{"compound": "Cs3AuTe2", "space_group": "No. 167", "method": "HSE06", "calculated band gap [eV]": 2.8}
{"compound": "Pd7SnAs2Te2", "space_group": "No. 139", "method": "r2SCAN", "calculated band gap [eV]": 0.0}
{"compound": "Rb3Fe2H9", "space_group": "No. 194", "method": "r2SCAN", "calculated band gap [eV]": 0.9}
{"compound": "Zr3PdPt2Al3", "space_group": "P-62m", "method": "r2SCAN", "calculated band gap [eV]": 0.0}
{"compound": "Na5Ce2F12", "space_group": "No. 12", "method": "HSE06", "calculated band gap [eV]": 0.2}
{"compound": "TiCoRuAl", "space_group": "No. 216", "method": "HSE06", "calculated band gap [eV]": 0.8}
{"compound": "Ba5Ag2AuO", "space_group": "No. 36", "method": "r2SCAN", "calculated band gap [eV]": 0.0}
{"compound": "C8H5NO8U", "space_group": "No. 15", "method": "r2SCAN+rVV10", "calculated band gap [eV]": 2.5}